First-principles data

The (100) face of NdAgCl₄ in I4₁/a, #88 was studied in r2SCAN+rVV10 (remark: 4f levels left out), where its VBM depth below vacuum equals 7.24 eV.
Within DFT (r2SCAN), the (100) face of silicon carbide in Pnnm, #58 is found to have a VBM depth below vacuum of 5.72 eV. As measured, SiC (cubic, F-43m) has an ionisation energy of 7 eV (photoemission threshold).
The (102̄) face of calcium orthotellurate in P2₁/c, #14 was studied in DFT (r2SCAN), where its VBM depth below vacuum equals 4.93 eV.
Within DFT (r2SCAN), the (111̄) face of ordered Hf₀.₅Ti₀.₅O₂ in P2/c, #13 is found to have a VBM depth below vacuum of 7.41 eV.
The (101̄2) face of LiBaSb in P6₃/mmc, #194 was studied in r2SCAN+rVV10, where its VBM depth below vacuum equals 3.48 eV.
Within DFT (r2SCAN), the (001) face of KCu₂PS₄ in Pbcm, #57 is found to have a VBM depth below vacuum of 2.80 eV.
Within r2SCAN+rVV10, the (0001) face of TlScO₂ in R3̄m, #166 is found to have a VBM depth below vacuum of 5.15 eV.
Within DFT (r2SCAN), the (111) face of bismuth scandate in C2/c, #15 is found to have a VBM depth below vacuum of 5.52 eV.
The (001) face of thorium germanate in I4₁/a, #88 was studied in DFT (r2SCAN), where its VBM depth below vacuum equals 7.02 eV.
Within DFT (r2SCAN), the (0001) face of GeSbTe₂I in R3̄m, #166 is found to have a VBM depth below vacuum of 5.51 eV.
The (101̄0) face of TeS in P3₁21, #152 was studied in r2SCAN+rVV10, where its VBM depth below vacuum equals 5.19 eV.
The (010) face of Cu₃Zn₂TaO₆ in C2/m, #12 was studied in DFT (r2SCAN), where its VBM depth below vacuum equals 4.45 eV.
Within r2SCAN+U+rVV10, the (001) face of CrSiF₆ in P1̄, #2 is found to have a VBM depth below vacuum of 6.24 eV.
Within DFT (r2SCAN), the (0001) face of phosphorus pentoxide in P321, #150 is found to have a VBM depth below vacuum of 9.10 eV.
The (110) face of ordered ZnSn₀.₅Si₀.₅N₂ in Pna2₁, #33 was studied in r2SCAN+rVV10, where its VBM depth below vacuum equals 5.07 eV.
The (001) surface of SiI2 in Pnma was studied in r2SCAN+rVV10, where its VBM depth below vacuum equals 5.26 eV.
The (100) face of CaMo₂O₇ in P2₁, #4 was studied in DFT (r2SCAN), where its VBM depth below vacuum equals 7.60 eV.
Within DFT (r2SCAN), the (100) face of AgInSiSe₄ in I4̄, #82 is found to have a VBM depth below vacuum of 6.09 eV.
The (0001) face of HfSn₂S₆ in P3̄1m, #162 was studied in DFT (r2SCAN), where its VBM depth below vacuum equals 7.18 eV.
The (101̄) face of Ga₆Te₅Se in P1̄, #2 was studied in r2SCAN+rVV10, where its VBM depth below vacuum equals 5.27 eV.
The (100) face of Ba₂SrB₂N₄ in Fd3̄m, #227 was studied in DFT (r2SCAN), where its VBM depth below vacuum equals 1.65 eV.
The (010) surface of ScGa3N4 in Cm was studied in DFT (r2SCAN), where its VBM depth below vacuum equals 5.08 eV.
Within r2SCAN+rVV10, the (0001) face of Ta₂WMo₂O₁₄ in R3̄m, #166 is found to have a VBM depth below vacuum of 8.84 eV.
The (010) face of Zn₂I₃F in Cmc2₁, #36 was studied in DFT (r2SCAN), where its VBM depth below vacuum equals 5.83 eV.
Within DFT (r2SCAN), the (112) face of ordered Mg₀.₅Cd₀.₅Te in P4̄m2, #115 is found to have a VBM depth below vacuum of 5.84 eV.
Within DFT (r2SCAN), the (0001) surface of ilmenite-type ZnSnO3 in R-3 is found to have a VBM depth below vacuum of 7.06 eV.
Within DFT (r2SCAN), the (100) face of Ga₂AlIrO₆ in P2₁/m, #11 is found to have a VBM depth below vacuum of 4.76 eV.
Within DFT (r2SCAN), the (102) face of Be₂GaPN₄ in I4̄2m, #121 is found to have a VBM depth below vacuum of 5.69 eV.
The (010) face of AlSi₂C₂N in Cmc2₁, #36 was studied in DFT (r2SCAN), where its VBM depth below vacuum equals 5.73 eV.
The (112) face of Y₃MgONSe₃ in P2₁/m, #11 was studied in r2SCAN+rVV10, where its VBM depth below vacuum equals 4.45 eV.
Within DFT (r2SCAN), the (110) surface of AgInGeS4 in Pna21 is found to have a VBM depth below vacuum of 5.87 eV.
Within DFT (r2SCAN), the (010) face of La₂TaVO₆ in P2₁/c, #14 is found to have a VBM depth below vacuum of 3.84 eV.